hydroxylated (-111) surface of monoclinic HfO2 (2.3 terminal OH/nm², 2.3 bridging OH/nm², 2.3 H2O/nm²), surface Hf atom (bonded to 6 O, and to C of the adsorbate; 2.0 Å below the adsorbate-free surface's top heavy atom) beside intact adsorbed hexafluoroacetylacetone (enol), coverage 0.76 × 10¹⁴ cm⁻²
functional: PBEsol ΔSCF on r²SCAN+rVV10 geometries
remark: its lab check passed, but had no case like this; at best metastable, as a reacted form is lower; a bond of the surface opens; less sure for a transition metal in a compound
core-level Hf 4f7/2 binding-energy shift (relative to the substrate's own line): 0.09 eV

siloxane-bridged α-quartz SiO2(0001), bare, Hf atom (in Cl3Hf; bonded to 3 Cl, and to 3 O of the surface) of the adsorbed product of the step HfCl4 → HfCl3* + Cl*, coverage 0.70 × 10¹⁴ cm⁻²
functional: r²SCAN ΔSCF on r²SCAN+rVV10 geometries
remark: not checked against measurements; the product may have lower forms; less sure for a transition metal in a compound
core-level Hf 4f7/2 binding-energy shift (relative to Hf bonded to 4 Cl in gaseous HfCl4): -1.21 eV
initial-state part of the Hf 4f7/2 shift (relative to Hf bonded to 4 Cl in gaseous HfCl4): -0.48 eV
final-state (screening) part of the Hf 4f7/2 shift (relative to Hf bonded to 4 Cl in gaseous HfCl4): -0.73 eV